DFT results

PBE predicts that monoclinic SnGe$_{2}$Se$_{3}$ (C2/m) (under biaxial strain of +1.5% in the (010) plane) has a unit-cell parameter a of 21.60 Å, a b-axis length of 4.065 Å, a c-axis lattice parameter of 7.243 Å, a mass density of 5.546 g/cc, an average nearest-neighbor distance of 2.828 Å and a shortest bond length from Sn to its first coordination sphere of 2.903 Å.

r²SCAN gives rock-salt tantalum(IV) carbide (Fm-3m) a unit-cell parameter a of 4.462 Å, a mass density of 14.43 g/cc, an average nearest-neighbor distance of 2.231 Å and a shortest Ta nearest-neighbor distance of 2.231 Å. Measurements on TaC (Fm-3m) find a = 4.46 Å (fcc) and a density of 14.4 g/cm³ (cubic, theoretical).

PBE gives Ag3Cu2NiSn2 (Pm) (-2.25% biaxial strain in the (001) plane) a unit-cell parameter a of 4.924 Å, a b-axis length of 4.463 Å, a c-axis lattice parameter of 6.030 Å, a mass density of 9.361 g/cc, an average nearest-neighbor distance of 2.743 Å and a shortest bond length from Cu to its first coordination sphere of 2.689 Å.

PBE+U predicts that trigonal Eu$_{3}$Au$_{14}$Bi (P3m1) has a unit-cell parameter a of 5.630 Å and a c-axis lattice parameter of 14.03 Å.

PBE+D3(BJ) predicts that monoclinic WMoC$_{2}$O$_{2}$ (Cm) has a unit-cell parameter a of 12.41 Å, a b-axis length of 2.807 Å, a c-axis lattice parameter of 3.737 Å, a mass density of 8.566 g/cc, an average nearest-neighbor distance of 1.626 Å and an angle between the a and c axes of the conventional cell of 90.16 deg.

PBE predicts that tetragonal TiTaMo$_{6}$ (P4/mmm) (pressure: 3 GPa) has a unit-cell parameter a of 4.474 Å, a c-axis lattice parameter of 6.329 Å, a mass density of 10.54 g/cc, an average nearest-neighbor distance of 2.737 Å, a shortest bond length from Ta to its first coordination sphere of 2.747 Å and a longest Ta bond length in the first coordination shell of 2.747 Å.

PBE gives rhombohedral HgZnC$_{2}$O$_{6}$ (R-3) a unit-cell parameter a of 4.903 Å, a c-axis lattice parameter of 16.25 Å, a mass density of 5.685 g/cc and an average nearest-neighbor distance of 1.495 Å.

PBE+U gives tetragonal Cs$_{5}$Ni$_{2}$FeO$_{6}$ (I-42d) a unit-cell parameter a of 8.850 Å and a c-axis lattice parameter of 16.15 Å.

r²SCAN predicts that monoclinic HfTi$_{2}$SiO$_{8}$ (C2/m) has a unit-cell parameter a of 8.960 Å, a b-axis length of 5.958 Å, a c-axis lattice parameter of 4.576 Å, a mass density of 5.851 g/cc, an average nearest-neighbor distance of 1.865 Å and an angle between the a and c axes of the conventional cell of 91.04 deg.

PBEsol predicts that InGaAs2 (P3m1) has a unit-cell parameter a of 4.147 Å, a c-axis lattice parameter of 6.851 Å, a mass density of 5.441 g/cc, an average nearest-neighbor distance of 2.509 Å, a shortest bond length from In to its first coordination sphere of 2.586 Å and a longest In bond length in the first coordination shell of 2.634 Å.

PBE gives tetragonal La$_{2}$TiVO$_{6}$ (P4/mmm) a unit-cell parameter a of 3.937 Å, a c-axis lattice parameter of 7.858 Å, a mass density of 6.442 g/cc and an average nearest-neighbor distance of 2.121 Å.

PBEsol predicts that orthorhombic NbW (Cmme) has a unit-cell parameter a of 3.191 Å, a b-axis length of 4.538 Å, a c-axis lattice parameter of 9.102 Å, a mass density of 13.95 g/cc, an average nearest-neighbor distance of 2.734 Å and a shortest W nearest-neighbor distance of 2.695 Å.

PBEsol gives hexagonal TiTaSi$_{2}$ (P-6m2) (under biaxial strain of -3.6% in the (010) plane) a unit-cell parameter a of 2.884 Å, a c-axis lattice parameter of 7.968 Å, a mass density of 7.827 g/cc, an average nearest-neighbor distance of 2.606 Å, a shortest bond length from Ta to its first coordination sphere of 2.650 Å and a longest Ta bond length in the first coordination shell of 3.134 Å.

PBEsol gives monoclinic W$_{4}$Mo$_{3}$ (C2/m) (uniaxial strain ∥ [001]: +1.5%) a unit-cell parameter a of 9.404 Å, a b-axis length of 4.425 Å, a c-axis lattice parameter of 5.297 Å, a mass density of 15.50 g/cc, an average nearest-neighbor distance of 2.714 Å and a shortest bond length from W to its first coordination sphere of 2.713 Å.

PBE+D3(BJ) gives Mo3ReS8 (P-6m2) (external pressure of 1 GPa) a unit-cell parameter a of 3.135 Å, a c-axis lattice parameter of 23.70 Å, a mass density of 6.015 g/cc, an average nearest-neighbor distance of 2.395 Å, a shortest bond length from Re to its first coordination sphere of 2.394 Å and a longest Re bond length in the first coordination shell of 2.394 Å.

PBE predicts that tetragonal manganese monosulfide (I-4m2) (under biaxial strain of -0.75% in the (001) plane) has a unit-cell parameter a of 3.883 Å, a c-axis lattice parameter of 5.434 Å, a mass density of 3.526 g/cc, an average nearest-neighbor distance of 2.370 Å, a shortest bond length from Mn to its first coordination sphere of 2.370 Å and a longest Mn bond length in the first coordination shell of 2.370 Å. When unstrained MnS (Fm-3m) is measured, the density is 3990 kg/m³ (298 K).